First-principles data

compound	space group	system	functional	remark	static dielectric constant	expt.
MgGaScSe2Te2	C2	-	DFT (r2SCAN)	-	9	-
Ca3SnF2	Cmcm	+1.6% biaxial strain in the (001) plane	DFT (r2SCAN)	-	22	-
ordered Sr0.5Ca0.5FBr	P-1	-	DFT-PBEsol	-	7	-
CsHgInCl6	P312	-	DFT-PBEsol	-	8	-
ordered In0.25Al0.75As	Pmm2	-	DFT (r2SCAN)	-	11	-
NiAs-type MgTe	P63/mmc	+3% biaxial strain in the (11-20) plane, other dimensions held	AM05	-	24	unstrained MgTe (β, wurtzite, P63mc): static permittivity 6.1
TlGaF6	R-3	-	DFT-PBEsol	-	8	-
Ba4Hf3ZrO12	P4/mmm	-	DFT (r2SCAN)	-	43	-
NaAuBaTeSe	P2	uniaxial strain ∥ [010]: -0.8%	DFT (r2SCAN)	-	11	-
ordered Mg0.5Zn0.5S0.75Se0.25	P3m1	-	DFT (r2SCAN)	-	8	-
Sc4In3N7	R3m	-	DFT-PBEsol	-	44	-
Rb2Li2ThO4	C2/m	-	DFT (r2SCAN)	-	11	-
cubic zinc telluride	-	strained +4.5% in shear between [001] and [110]	DFT (r2SCAN)	-	11	unstrained ZnTe (zincblende, F-43m): static permittivity 10.4
RbNa2SbO4	I-42m	+3% biaxial (001) strain at constant perpendicular cell length	DFT-PBEsol	-	8	-
chalcopyrite CuBTe2	-	-	DFT-PBEsol	doubtful	13	-
NaLiRaSnSe4	I-4	-	r2SCAN+D3(BJ)	-	9	-
potassium hexafluoroarsenate (KAsF6)	R-3	uniaxial strain ∥ [0001]: -3%	DFT (r2SCAN)	-	5	-
Rb2AuCuSe2	C2/m	uniaxial strain ∥ [001]: -2%	DFT (r2SCAN)	-	7	-
Cs2KNaOI2	Immm	+2.4% equibiaxial strain in (001)	DFT-PBEsol	-	12	-
SrMgO2	P3121	-	DFT (r2SCAN)	-	11	-
CaO2	C2/c	+2% uniaxial strain along [010]	DFT-PBEsol	-	10	-
wolframite-type scandium niobate	P2/c	uniaxial strain ∥ [001]: -1%	DFT (r2SCAN)	-	24	-
scheelite SrWO4	I41/a	-0.8% uniaxial strain along [110]	DFT-PBEsol	-	9	unstrained SrWO4 (I41/a): static permittivity 7.9 (ceramic, microwave frequency)
ordered Ba0.5Ca0.5Se	P63/mmc	constrained to the BaCaS2 lattice	DFT-PBEsol	-	11	-
MgGeAs2O8	C2/m	-	DFT (r2SCAN)	-	9	-
K3Na6AsP2	Immm	-	DFT-PBEsol	doubtful	19	-
SrNiF6	R-3m	-	DFT-PBEsol	doubtful: two programs disagree under PBEsol	12	-
K2SnH6	P-3m1	-	DFT (r2SCAN)	-	8	-
CdZn7Se2Te6	Pmm2	-0.8% biaxial strain in the (010) plane	DFT-PBEsol	doubtful	11	-
SrAs2SeS3	P1	-	DFT-PBEsol	doubtful: it relaxed to a cell whose proportions differ from the given one's by over 8%	20	-
SrLa2S2H4	I4/mmm	-	SOGGA	-	14	-
AgInC4N4	P-43m	-	DFT-PBEsol	-	3	-